[r²SCAN] ZrReSi (P31m): lattice constant a = 6.976 Å, lattice constant c = 3.419 Å
[r²SCAN] trigonal AlIn2P3 (P3m1, no. 156): calculated largest eigenvalue gap in the neighborhood of the Fermi level = 1.529 eV, calculated HOMO-LUMO energy gap ΔE_HL = 1.529 eV
[vdW-DF-cx] trigonal WNbS2Se2 (P3m1, no. 156), neutral S vacancy (VS) (next to 3 Nb), 24-atom supercell, referenced to the pure elements (remark: doubtful: it includes the strain energy of another functional's geometry): formation energy = 3.3 eV
[PBEsol] monoclinic Cu6Pt(100) surface (C2/m, no. 12), 4.3 Å thick: work function Φ = 4.8 eV
[HSE06] zinc-blende mercury telluride(110) surface, 11.5 Å thick: ionization potential (IP) = 5.2 eV; vs measured: HgTe (F-43m): ionisation energy 5.5 eV (photoelectric threshold)
[PW91] tetragonal FeLaSi (P4/nmm, no. 129): D(E) averaged from about 0.2 eV below to about 0.2 eV above E_F = 0.889 states/eV per atom
[RPBE] GeBi2Te4, neutral Te-on-Bi antisite in a sheet, under +1% of biaxial strain in its plane, 28-atom cell (remark: doubtful: the moment doesn't fit the electron count, so bands are partly filled on this k-mesh): cell spin magnetic moment = 0.526 μB, largest atomic spin magnetic moment = 0.124 μB
[HSE06@PBE] tetragonal Li2PtF6 (lithium hexafluoroplatinate(IV)) (P4_2/mnm, no. 136), (001) slab, 4.6 Å thick: calculated energy band gap = 4.7 eV
[LDA] claudetite (arsenic trioxide) (P2_1/c, no. 14), sheet, 1L (remark: doubtful: it includes the strain energy of another functional's geometry): formation energy = -1.2 eV atom⁻¹
[PBE] trigonal Al3NiCo2 (P-3m1, no. 164), neutral Co-on-Al antisite (CoAl) (next to 6 Co and 2 Ni), 36-atom simulation cell (remark: doubtful): cell spin magnetic moment = 9.422 μB
[HSE06] trigonal ordered Ga0.5Al0.5N (P3m1, no. 156), substitutional C on the N site (CN) (site 5 of 8), 12.5% C substitution (remark: doubtful): cell spin magnetic moment = 0.120 μB, largest atomic spin magnetic moment = 0.064 μB
[r²SCAN+rVV10] hexagonal MoW2NbS8 (P-6m2, no. 187), neutral S-on-W antisite (SW), 36-atom supercell, referenced to the pure elements: formation energy = 6.4 eV
[PET-OMAD-S (machine-learned potential)] ThCr2Si2-type Pd2BaAs2(100) surface, 6.8 Å thick: E_surf = 0.7 J/m^2
[PBEsol] RhSi (rhodium silicide), (010) film, thickness t ≈ 9 Å: work function Φ = 4.6 eV
[LDA] trigonal GeC5(11-20) surface (P3m1, no. 156), 8.3 Å thick: ionization potential (IP) = 4.8 eV
[PBE] orthorhombic VScGe2 (Pmn2_1, no. 31): lattice constant a = 3.744 Å, lattice constant b = 6.900 Å, lattice constant c = 5.201 Å, mass density = 5.962 g cm⁻³, mean NN distance = 2.594 Å, shortest interatomic distance = 2.558 Å
[LDA] tetragonal CuAsN2 (I-42d, no. 122), substitutional Sn on the As site (SnAs), substituted fraction x = 1/8: lattice constant a = 4.531 Å, lattice constant c = 8.612 Å, average distance from the impurity site to the 4 nearest atoms = 2.035 Å, relative change in volume per atom = 2.178 %
[PBEsol] cubic BiLa4Sb3 (Pm-3m, no. 221): calculated HOMO-LUMO energy gap ΔE_HL = 0.000 eV
[MS2] cubic ordered Sn0.5Ge0.5(110) surface (F-43m, no. 216), H-terminated 10.8 Å slab (remark: doubtful: it includes the strain energy of another functional's geometry): surface energy γ relative to the bulk crystal and gas-phase H2 = 0.387 J/m^2
[PBE+D3(BJ)] trigonal Nb3Cl8 (triniobium octachloride) (P-3m1, no. 164): volume per atom = 22 Å³/atom
[PBEsol] C54 titanium disilicide (Fddd, no. 70), neutral Si vacancy (VSi), 36-atom simulation cell: D(E) averaged from about 0.4 eV below to about 0.4 eV above E_F = 0.448 states/eV per atom
[PBE] tetragonal Sr2H2BrCl (P4mm, no. 99): volume per atom = 21 Å³/atom
[PBE] orthorhombic ordered Ga0.8Al0.2P (Imm2, no. 44), neutral Al-on-P antisite (AlP) (next to 4 Ga), 30-atom simulation cell: average nearest-neighbor outward relaxation at the defect site = 0.086 Å, greatest distance moved by any host atom = 0.115 Å
[PET-MAD-S 1.6 (machine-learned potential)] monoclinic Mo4SSeTe6 (Pm, no. 6) (remark: doubtful: it includes the strain energy of another functional's geometry): formation energy = -0.4 eV atom⁻¹
[r²SCAN] tetragonal AlGaBiInSb4(100) surface (I-4, no. 82), 6.4 Å thick: ionization potential (IP) = 5.0 eV
[r²SCAN] rhombohedral Ta4LiNa3O12 (R32, no. 155): formation energy = -2.9 eV atom⁻¹
[PBEsol] TaN, (10-10) film, about 8 Å thick, with W for the outermost Ta: D(E) averaged from about 0.2 eV below to about 0.2 eV above E_F = 0.752 states/eV per atom
[PBE] In2GaPAs2 (Imm2): highest phonon frequency at q = 0 for the cell used in the calculation = 306.3 cm^-1, energy relative to the composition-weighted average of Ga3PAs2 and In3PAs2 in their Imm2 forms = 18.58 meV/atom
[r²SCAN+SOC] monoclinic Ni3PtSi4 (Pm, no. 6), substitutional Pd on the Ni site (PdNi) (site 3 of 3), 16.7% Pd substitution: D(E) averaged from about 0.4 eV below to about 0.4 eV above E_F = 0.295 states/eV per atom
[PBEsol] tetragonal NiCo2Si6(100) surface (I4/mmm, no. 139), 7.5 Å thick: work function Φ = 5.1 eV
[PBE] SrPbZrTiO6 (I-4): lattice constant a = 5.703 Å, lattice constant c = 8.177 Å, mass density = 6.616 g cm⁻³, mean NN distance = 2.129 Å, shortest interatomic distance = 1.983 Å
[rev-vdW-DF2] WMoN2 (Imm2), (100) surface, 8.6 Å film (remark: doubtful: it includes the strain energy of another functional's geometry): E_surf = 2.3 J/m^2